DFT results

Compound  Symmetry  System  Functional  Remark  Result
GdSi  -  (010) film, about 8 Å thick, with La for the outermost Gd  GGA-PBEsol  -  density of states within about 0.2 eV of the Fermi level 0.651 states/eV per atom; spin polarisation near the Fermi level -7.54 %; largest spin moment on one atom 7.112 μB
D019 MoCo3  -  Ni replacing Mo (NiMo), 1 in every 6 substituted  GGA-PBEsol  -  substitution energy 1.3 eV
Ta4Nb3  P6/mmm  -  r²SCAN  -  lattice constant a 5.213 Å; lattice constant c 5.485 Å; density 12.89 g/cm³; mean distance to the nearest neighbour 2.713 Å; mean distance from Nb to its 4 nearest neighbours 2.607 Å
Sc2InAlC  P4/mmm  Zn substituting for In, 12.5% Zn  GGA-PBEsol  -  density of states within about 0.4 eV of the Fermi level 0.307 states/eV per atom
Mg2AgGa8  P4/mmm, tetragonal  neutral vacant Ga site (VGa) (site 2 of 3), supercell size: 33 atoms, reference: pure elements  SevenNet-l3i5 (machine-learned potential)  -  formation energy 0.3 eV
IrP2  P21/c, monoclinic  -  GGA-PBEsol  -  volume 15 Å³/atom
In2TeSe  P3m1, trigonal  neutral vacant Se site (VSe) (site 2 of 2), supercell size: 32 atoms, reference: pure elements  rev-vdW-DF2  -  formation energy 2.5 eV
Hf2TaS5Te  P3m1, trigonal  Se replacing S (SeS) (site 4 of 5), 1 in every 20 substituted  r²SCAN  doubtful: it includes the strain energy of another functional's geometry  substitution energy 0.5 eV
Cs2ThCl6  Fm-3m, cubic  K replacing Cs (KCs), 1 in every 8 substituted  r²SCAN  -  lattice constant a 10.79 Å; mean distance from the doped site to its 12 nearest neighbours 3.770 Å; change in volume per atom -1.069 %
BaAg2SiSTe3  Cm, monoclinic  Sb replacing Si (SbSi), 1 in every 4 substituted  HSE  -  substitution energy 1.7 eV
La2Pd6P(0001) surface  R-3m, rhombohedral  5.7 Å thick layer  HSE  doubtful: it includes the strain energy of another functional's geometry  surface energy 1.0 J/m2
Ru2RhAl3(10-10) surface  P-3m1, trigonal  14.6 Å thick layer  mBEEF  doubtful: it includes the strain energy of another functional's geometry  surface energy 2.9 J/m2